* Ta2AlC [P6_3/mmc, No. 194], Re_Al: DFT-r2SCAN magnetic moment on the Re atom 0 μ_B, defect relaxation volume 1.4 Å^3, shortest rhenium-tantalum distance 2.84 Å, shortest rhenium-aluminum distance 2.98 Å
* tungsten disilicide [I4/mmm, No. 139], Re_i: DFT-r2SCAN magnetic moment on the Re atom 0 μ_B, defect relaxation volume 27.5 Å^3, shortest rhenium-silicon distance 2.30 Å, shortest rhenium-tungsten distance 2.53 Å